DFT results

RPBE run on S at the Σ11 (332)[1-10] symmetric tilt grain boundary in fcc Cu, 0.83 solute atoms per nm² (remark: the same calculation in r2SCAN missed its lab check) finished: ΔE_seg of the lowest-energy segregation site vs. the most stable bulk Cu site (negative = favourable) = -0.58 eV